Task: estimate the r²SCAN+U result for monoclinic CaLaMnNbO<sub>6</sub> (Pc).
Answer: shear modulus μ 65 GPa and modulus of elasticity in tension 171 GPa

Task: estimate the the study of a defect (r²SCAN+rVV10, against HSE06's band edges) result for a tin atom occupying a tellurium lattice site (Sn<sub>Te</sub>) in tetragonal In<sub>2</sub>TeSe<sub>4</sub> (I4/m).
Answer: energy of formation of the defect with the Fermi energy at the gap centre, in the growth limit that favours it 0.75 eV

Q: What does DFT (r2SCAN) give for La3Co2Al3 (Cmcm)?
A: The bulk modulus is 56 GPa.

Task: estimate the DFT (r2SCAN) result for cubic CaHg<sub>3</sub>Sn (Pm-3m).
Answer: calculated E<sub>g</sub> 0.00 eV

Q: What does the study of doping limits (r²SCAN, against HSE06's band edges) give for AgZn2InS4 (I-42m)?
A: The n-type pinning energy below the CBM is 0.352 eV and the p-type Fermi level limit above E<sub>v</sub> is 0.63 eV.

Task: estimate the the study of adsorption in HSE06 (starting from r²SCAN's structures) result for the (100) monoclinic Pd<sub>8</sub>Bi<sub>2</sub>Sb surface (C2/m).
Answer: HSE06-calculated hydrogen adsorption energy ΔE_H -0.19 eV, HSE06-calculated sulfur adsorption energy ΔE_S -0.504 eV and difference in adsorption energies (H minus S) at the HSE06 level 0.32 eV

Task: estimate the hybrid DFT (HSE06) result for rhombohedral NbSeF<sub>9</sub> (R3).
Answer: calculated E<sub>g</sub> 7.05 eV

Task: estimate the the study of doping limits (r²SCAN+rVV10, against HSE06's band edges) result for orthorhombic AlSiCN (Pmn2<sub>1</sub>).
Answer: p-type Fermi level limit above E<sub>v</sub> 0.62 eV, n-type pinning energy below the CBM 0.41 eV and larger of the n-type and p-type doping limits 0.62 eV

Q: What does DFT (r2SCAN) give for cubic Fe<sub>4</sub>Co<sub>8</sub>Ga<sub>3</sub>Si (Pm-3m)?
A: The bulk modulus is 215 GPa.

Task: estimate the DFT (r2SCAN) result for the (131) orthorhombic Fe<sub>2</sub>CoB<sub>2</sub> surface (Cmmm).
Answer: surface energy γ 2.56 J m⁻²

Task: estimate the DFT (PBEsol) result for TiW2Re (Immm).
Answer: shear modulus μ 134 GPa and modulus of elasticity in tension 346 GPa

Task: estimate the DFT (r2SCAN) result for monoclinic BaCaFeN<sub>2</sub> (C2/m).
Answer: maximum local magnetic moment 2.49 Bohr magnetons, magnetisation μ<sub>0M</sub> 0.00 T and lowest energy among non-FM spin configurations, referenced to FM -344 meV per magnetic atom

Q: What does DFT (r2SCAN) give for the (001) tetragonal Ta<sub>4</sub>VSi<sub>3</sub> surface (I4/mcm)?
A: The surface energy γ is 2.50 J m⁻².

Q: What does DFT (r2SCAN) give for monoclinic CuNi<sub>2</sub>O<sub>4</sub> (C2/m)?
A: The magnetic moment is 0.14 μB/atom.

Task: estimate the DFT (r2SCAN) result for the (312) tetragonal Hf<sub>2</sub>Ga surface (I4/mcm).
Answer: surface energy γ 2.02 J m⁻²

Q: What does r²SCAN+rVV10, averaged at 300 K give for rhombohedral La<sub>2</sub>CoGaO<sub>6</sub> (R-3)?
A: The mean hole effective mass m<sub>h</sub>* is 4.53 mₑ.

Q: What does DFT (r2SCAN) give for Li4Sn2Si3O12 (R-3c)?
A: The enthalpy of formation is -2.44 eV/atom.

Q: What does hybrid DFT (HSE06) give for rhombohedral Mg<sub>2</sub>GaSbO<sub>6</sub> (R3)?
A: The calculated E<sub>g</sub>^dir is 5.25 eV.

Q: What does r²SCAN+rVV10 give for trigonal Bi<sub>4</sub>As<sub>2</sub>Se<sub>3</sub> (P-3m1)?
A: The cell volume per atom is 28.7 Å3/atom.

Q: What does DFT (r2SCAN) give for hexagonal W<sub>2</sub>GaC (P6<sub>3</sub>/mmc)?
A: The magnetic moment is 0.00 μB/atom.

Task: estimate the r²SCANh result for triclinic Ba<sub>8</sub>Pt<sub>8</sub>Te<sub>9</sub>O<sub>47</sub> (P1) (treated as non-magnetic).
Answer: calculated E<sub>g</sub> 2.60 eV

Task: estimate the the study of doping limits (r²SCAN, against HSE06's band edges) result for monoclinic La<sub>2</sub>Ti<sub>3</sub>O<sub>9</sub> (C2/m).
Answer: n-type pinning energy below the CBM -0.01 eV and p-type Fermi level limit above E<sub>v</sub> 2.21 eV

Task: estimate the DFT (LDA) result for the (10-10) Ti<sub>2</sub>ZnC MAX phase surface.
Answer: surface energy γ 1.85 J m⁻²

Task: estimate the phonons at Γ and the response to a field (r²SCAN+rVV10) result for triclinic CuIn<sub>3</sub>Se<sub>5</sub> (P1) (temperature: 300, carriers: electrons, doping: 19).
Answer: DC dielectric constant specified in the AMSET settings 11.8 and polar phonon effective energy ħω_eff 22 meV